DFT results

formula; functional; remark; result
F-43m BAs(110) on F-43m CdSe(110); r2SCAN+rVV10; -; "work of separation per unit area 0.76 J m-2; shortest interatomic distance across the interface 2.08 Å; interface dipole Δ 0.50 eV"
tetragonal TlSe(100) grown on rhombohedral InSe(0001); r2SCAN+rVV10; -; "work of separation per unit area 0.23 J m-2; shortest interatomic distance across the interface 3.46 Å; interface dipole Δ 0.12 eV"
W(110) deposited on ThO2(110); r2SCAN+rVV10; this method failed a lab check: a work of adhesion's change between two substrates; "interface separation energy 1.59 J m-2; interfacial work of adhesion (bounded above by 2γ of the metal) 1.59 J m-2; equilibrium contact angle 126 deg"
rhombohedral PdCoO2(0001) grown on rhombohedral MgB9N(0001); r2SCAN+rVV10; this method failed a lab check: work of separation; work of separation per unit area 5.39 J m-2
P-3m1 Ge2As2Te5(0001) on R-3m NiCl2(0001); r2SCAN+rVV10; -; "work of separation per unit area 0.24 J m-2; shortest interatomic distance across the interface 3.76 Å; interface dipole Δ -0.83 eV"
orthorhombic PbCl2(001) grown on rhombohedral Bi2Te3(0001); r2SCAN+rVV10; -; "work of separation per unit area 0.30 J m-2; shortest interatomic distance across the interface 3.59 Å; interface dipole Δ 0.08 eV"
Ba(110) deposited on LaB6(111); r2SCAN+rVV10; -; "interface separation energy 1.27 J m-2; interfacial work of adhesion (bounded above by 2γ of the metal) 0.80 J m-2; equilibrium contact angle 0 deg; metal–substrate distance 2.40 Å"
P63/mmc Ti2AlN(10-10) on Pbcn W2C(101); r2SCAN+rVV10; -; "work of separation per unit area 3.56 J m-2; shortest interatomic distance across the interface 1.97 Å; contact potential difference V_CPD -0.27 eV"